Computed values

Formula, Symmetry, System, Method, Minimum optical phonon frequency ω_min at the Γ point (imaginary modes negative) [cm-1]
L12 Pt3Ag, "Pm-3m, #221", [001] axis strained uniaxially by -0.8%, PET-OMat-S (machine-learned potential), 109.0
V3Mo2, "R-3m, #166", at p = 12 GPa, r²SCAN, 220.5